DFT results

With dielectric-dependent range-separated hybrid r2SCAN, we obtain for W substitutional at the Te site of freestanding single-layer 2H-MoTe2 (remark: the defect holds the carrier little better than the perfect sheet does; such values missed their lab check) a (-/2-) double acceptor level above the valence band of 2.05 eV, a (-/2-) double acceptor level below the conduction band of -0.14 eV and a (-1/-2) charge transition level relative to the vacuum level of -3.35 eV.
With harmonic transition-state theory on rev-vdW-DF2, we obtain for the reaction H2* → 2 H* on Mo(321) precovered with 2.7 CH2CHCH2 per nm² (1.11 nm² cell) (remark: this method missed its lab check on clean surfaces' barriers) a decadic logarithm of the forward rate coefficient in s⁻¹ at 200 °C of 13.0, a decadic logarithm of the forward rate coefficient in s⁻¹ at 300 °C of 13.0, a decadic logarithm of the forward rate coefficient in s⁻¹ at 400 °C of 12.9, a log10 of the reverse rate constant in s⁻¹ at 300 °C, per site at unit coverages of 2.6 and a log10 of the reactive sticking coefficient at 300 °C, neglecting site blocking by the layer of -0.2.
Calculations on a single Ir adatom on Au(111) under 3% of biaxial compression with transition-state theory on r2SCAN+rVV10 (remark: not checked against measurements; functionals disagree on its spin; only a scale, as the barrier is under 3 kT) yield a single-path hopping rate in the most favorable direction at 400 °C of 1.9e+11 s⁻¹.
With RPBE on rescaled r2SCAN geometries, we obtain for the Ta-O pair (Ta on Al's site and interstitial O) in Al (Fm-3m) (108-site supercell, 4.31 Å apart, sharing 1 host neighbour, O beside 4 Al) (remark: not checked against measurements; the interaction reaches far, so further shells and periodic images may matter) a binding energy (positive for attraction) of 0.082 eV.
With r2SCAN on r2SCAN+rVV10 geometries, we obtain for a surface Cu atom (bonded to 9 Cu, and to Si of the adsorbate; level with the adsorbate-free surface's top heavy atom; one of 2 alike) beside the adsorbed product of the step SiH2Cl* → SiH2* + Cl* (earlier: SiH2Cl2 dissociates at its bond to Cl) on bare Cu(111) (coverage 1.14 per nm²) (remark: the product may have lower forms) a Bader effective charge of copper in the ground state of -0.12 e, a QTAIM charge of Cu in the presence of the core hole, including the hole's charge of 0.40 e and an initial-state Cu 2p3/2 CLS range over like atoms (max − min) of 0.16 eV.
Calculations on W on Ga's site with added H near the interface of amorphous Al2O3 on β-Ga2O3(-201) (7.0 Å into the β-Ga2O3 from interface 1) with DFT-HSE06 (remark: one site in one model; the passivant doesn't stay bonded at the defect; its depth differs with its charge; this method missed its lab check) yield a Fermi-contact term A_iso for W-183, atom of highest spin density, q = +2 of -146.2 MHz.
With HSE06 on r2SCAN+rVV10 geometries, we obtain for wurtzite AlN with Si on 6.25% of the cation sites and compensating vacancies on 2.08% of the cation sites ((0001) film at +2% biaxial strain, one quasi-random Al44Si3N48 cell, lowest unconstrained path found for polarization reversal in 48 formula units) (remark: not checked against measurements) a polarisation switching barrier of 63.8 meV per formula unit.
With optB88-vdW//rev-vdW-DF2, we obtain for Ni(iPr-amd)2 adsorbed on Ni/Si-terminated NiSi(111) precovered with 7.8 Ni per nm² (1.54 nm² cell, iPr-amd: N,N'-diisopropylacetamidinate) (remark: the same calculation in rev-vdW-DF2 missed its lab check on clean surfaces; the surface itself rearranges; close to its periodic image, so may depend on the cell's size; it binds differently on the clean surface) a shift in adsorption energy vs. the clean surface (positive if weaker) of -0.75 eV.
With r2SCAN+rVV10, we obtain for TaCl5 on an otherwise clean Pd(111) surface (not dissociated, surface concentration 0.95E14 cm-2) a shortest bond from adsorbate Ta to surface Pd of 2.60 Å, a shortest bond from adsorbate Cl to surface Pd of 2.42 Å and a maximum change in Ta–Cl bond length upon adsorption of 0.199 Å.
Calculations on an O atom (neighbours Ga at 1.82 Å (which has 4 O), In at 2.13 Å (6 O), In at 2.19 Å (6 O); 3.36 Å from the defect) at an O vacancy (charge +2; the missing O was bonded to 1 In and 2 Ga; nearest metals In at 2.3 Å, Ga at 2.3 Å, Ga at 2.4 Å, In at 2.9 Å and In at 3.4 Å) in In-Ga-Zn oxide (amorphous, 3:2:1 metal atomic ratio) (1 eV smearing, energy calibration from the experimental ZnO peak position) with r2SCAN with half a core hole (remark: such values missed their lab check; a learned potential made the glass; includes a lasting rearrangement of the glass) yield a leading-edge position of the O K-edge XAS at σ_abs = 0.25 Mb of 531.81 eV, a normalized first moment of the O K-edge XAS spectrum over 528–548 eV of 538.44 eV, an E_peak (O K-edge XAS, peak 1 of 5) of 534.4 eV, a hν at the 2nd of 5 O K-edge absorption maxima of 536.4 eV, an O K-edge XAS peak energy E_peak (3rd of 5) of 538.3 eV and an O K-edge XANES peak energy (peak 4 of 5) of 541.6 eV.
With DFT-r2SCAN, we obtain for a Zn atom (bonded to 5 O; to 4 O without the defect; 3.92 Å from the defect) at interstitial H (charge -1; as H on metal; nearest metals Ga at 1.5 Å, Ga at 2.4 Å, Ga at 2.6 Å, Ga at 3.0 Å and Ga at 3.1 Å) in amorphous gallium zinc oxide with an atomic Ga:Zn ratio of 5:1 (remark: such values missed their lab check; a learned potential made the glass; usually not the lowest form at this charge; the sign means little, as η is near 1) a C_Q(⁶⁷Zn) of -31.5 MHz and an EFG asymmetry parameter η of 0.91.
Calculations on a Hf atom occupying a La lattice site neighboring a Zr atom occupying a La lattice site (HfLa–ZrLa) in hexagonal lanthanum oxide (P-3m1) (charge +1, spin 1/2, about Cs symmetry, nucleus: La with 7 O at 2.39 to 2.83 Å, 5.09 Å from the atom with the most spin) with DD-PBE0 on HSE06 geometries (remark: this charge is never the stable one; the isotropic part lacks core polarization) yield an isotropic part of the ¹³⁹La hyperfine tensor of -10.6 MHz and an anisotropic HF constant b of ¹³⁹La (defined by A∥ = a + 2b) of 2.39 MHz.
Calculations on a surface In atom (bonded to 5 O; 3.8 Å below the adsorbate-free surface's top heavy atom) beside the adsorbed product of the step O-H* + O-AlMeCl* → (O)2AlCl* + CH4 (earlier: AlMe2Cl monomer binds at O-H and loses Me as CH4) on non-crystalline InGaZnO4 carrying 6.9 OH per nm² of surface (θ = 0.86 nm⁻²) with r2SCAN on r2SCAN+rVV10 geometries (remark: one small patch, and a learned potential made the glass; the surface is metastable, as it has a lower form; the product may have lower forms) yield a Bader effective charge of indium in the ground state of 1.90 e and a QTAIM charge of In in the presence of the core hole, including the hole's charge of 2.30 e.
Calculations on O on N's site next to Zn on Al's site in wurtzite AlN (P63mc) (charge +1, spin 1/2, about Cs symmetry, nucleus: Al with 4 N at 1.87 to 1.91 Å, 1.91 Å from the atom with the most spin) with PBEsol on HSE06 geometries yield a ²⁷Al nuclear quadrupole coupling constant (NQCC) of 3.20 MHz and a Voronoi spin population of the atom of 0.003 electrons.
Calculations on the band of the twist of NH2 bonded to two Ru (2 modes per cell) at the reacting site after the step N2H4 → NH2* + NH2* (N2H4 dissociates at its N-N bond) on Ru(0001) with no preadsorbed species (cell area 1.0 nm²) with DFT-PBEsol (remark: not checked against measurements; the product may have lower forms) yield an IR intensity per cell from the dynamic dipole normal to the surface of 0.0 km/mol.
With HISS, we obtain for a Si dangling bond (backed by two Si and one O) with added O near the interface of HfO2 on Si(001) (0.6 Å from the bottom HfO2/Si(001) interface (interface 2), on the Si side) (remark: one site in one model; shallow levels aren't counted; a lower structure may be missing; the passivant also bonds to other atoms) a stable defect charge state q from VBM to CBM of Si of -1 e.